Computed values

clean copper (100) surface, ordered monolayer of the thiol C18H38S (R-SH → RS* + ½ H2, R = octadecyl), 4.51 molecules/nm², 2 per cell by optB88-vdW on rev-vdW-DF2 geometries (remark: not checked against measurements; noisy by about 0.05 eV) => WF of the uncoated surface 4.83 eV
clean molybdenum (110) surface, ordered monolayer of the carboxylic acid C7H6O2 (R-COOH → RCOO* + ½ H2, R = phenyl), 4.77 molecules/nm², 2 per cell by BEEF-vdW on rev-vdW-DF2 geometries (remark: not checked against measurements) => WF of the uncoated surface 4.80 eV
bare Ag(111), ordered monolayer of the thiol C10H5F17S (R-SH → RS* + ½ H2, R = 1H,1H,2H,2H-perfluorodecyl), 2.78 molecules per nm², 1 per cell by r2SCAN+rVV10 on rev-vdW-DF2 geometries (remark: not checked against measurements) => WF of the uncoated surface 4.53 eV
clean tungsten (110) surface, ordered monolayer of the phosphonic acid C6H6F9O3P (R-PO(OH)2 → RPO3H* + ½ H2, R = 1H,1H,2H,2H-perfluorohexyl), 2.83 molecules/nm², 1 per cell by optB88-vdW on rev-vdW-DF2 geometries (remark: not checked against measurements; noisy by about 0.05 eV) => WF of the uncoated surface 5.08 eV
clean gold (111) surface, ordered monolayer of the thiol C11H25NS (R-SH → RS* + ½ H2, R = 11-aminoundecyl), 5.49 molecules/nm², 2 per cell by optB88-vdW on rev-vdW-DF2 geometries (remark: not checked against measurements; noisy by about 0.05 eV; without the herringbone reconstruction) => WF of the uncoated surface 5.49 eV